Calculated properties

With DFT (PBEsol), we obtain for the cation-first AlIn3As2Sb2-on-InAs heterojunction at a strain of −1.2% a strain magnitude in the barrier of 3.10 %.